r2SCAN+rVV10 gives the band of the rock of CH3 bonded to Si (the highest in wavenumber of 3 such; 3 modes per cell) at the reacting site before the step O-SiMe3* + ZnEt2 → O-ZnEt* + SiMe3Et (earlier: SiMe3(NMe2) binds at O-H and loses NMe2 as HNMe2) on Q³ α-cristobalite SiO2(101) surface (4.9 SiOH nm⁻²) (in-plane cell area of 1.6 nm²) (remark: such values missed their lab check in r2SCAN+rVV10) a harmonic freq. (intensity-weighted avg.) of 857 1/cm and a vibrational wavenumber in the harmonic approximation with hydrogen exchanged for deuterium of 751 1/cm. r2SCAN on HSE06 geometries gives a defect pair of lanthanum incorporated on the aluminum sublattice and yttrium incorporated on the aluminum sublattice in α-alumina (R-3c) (charge +2, spin 1, about C1 symmetry, nucleus: Y with 9 O at 2.03 to 2.83 Å, part of the defect, 6.12 Å from the atom with the most spin) a Voronoi spin population of the atom of -0.005 electrons.